{"compound": "Sn on Ga's site with added F near the interface of amorphous Al2O3 on amorphous InGaZnO4", "system": "2.5 Å into the amorphous InGaZnO4 from interface 1", "method": "r²SCAN", "remark": "one site in one model; includes a wider rearrangement of the stack; not checked against measurements", "energy to release F to an interstitial site 6.3 Å into amorphous InGaZnO4, Fermi level at the VBM of amorphous InGaZnO4 [eV]": -0.38, "binding energy of F relative to interstitial F at 6.3 Å into the amorphous InGaZnO4, positive for bound, E_F at the a-InGaZnO4 midgap [eV]": 0.40, "binding energy versus interstitial F 6.3 Å into amorphous InGaZnO4, positive if bound, n-type limit with E_F at the a-InGaZnO4 CBM [eV]": 0.40}